As measured, MgCl2 (R-3m) has a refractive index of 1.675 (at 589 nm). We ran an independent-particle absorption spectrum (r2SCAN+rVV10, shifted to HSE06's gap) on magnesium chloride [No. 62] (gap: HSE06, wavelength: 589, thickness: 500) and found that its calculated absorption onset relative to the band gap is 0.11 eV, its polarization anisotropy of the absorption onset is 0.36 eV, its linear absorption coefficient at a wavelength of 589 nm is 0.00 per μm, its theoretical maximum solar cell efficiency for a film 500 nm thick is 0.0 %, its real refractive index (589 nm) is 1.74 and its birefringence at 589 nm is 0.019.